We ran r²SCAN on the (112̄0) surface of trigonal C₂K₂Pt (space group No. 164) (7.6 Å film) and found that its ⟨d_NN⟩ is 2.029 Å, its slab thickness between the outermost nuclei is 5.045 Å and its minimum interatomic distance is 1.262 Å.
When the (110) surface of tetragonal Al₂PtRh (space group No. 123) (4.4 Å film) is calculated with GGA-PBE, the ⟨d_NN⟩ is 2.559 Å, the slab thickness between the outermost nuclei is 2.162 Å and the minimum interatomic distance is 2.539 Å.